CuAlTi2O6 [R3], -3% uniaxial strain along [1-100]
functional: PBE
mean atomic volume: 10.0 A^3/atom